loss of one H atom from adsorbed CH3OH to the surface, forming CH2OH* and H*, on Al-terminated Al3Ta(110)
functional: optB88-vdW//rev-vdW-DF2
remark: not checked against measurements
ΔE of reaction with adsorbates at infinite separation: 0.33 eV

tetragonal TaAs (I41md), freestanding [100]-oriented nanowire, 0.62 nm in diameter,, 6 atoms per repeat, as Ta3As3
functional: PBEsol on rescaled r2SCAN geometries
remark: this method missed its lab check on elements' work functions
Φ: 4.26 eV